Computed values

Formula & Case & Method & Remark & Thermodynamic transition level ε(+3/+1) relative to the valence band maximum of amorphous In₃GaZn₂O₈ [eV] \\
\hline
In interstitial near the amorphous HfO₂/amorphous In₃GaZn₂O₈ interface & d = 0.7 Å from interface 1 into the a-In₃GaZn₂O₈, bonded to 5 O (charge +3), bonded to 1 Hf, 3 O and 1 Zn (charge +1) & HISS & one site in one model; the glass itself may hold the carrier; the same calculation in HSE06 missed its lab check & 2.91 \\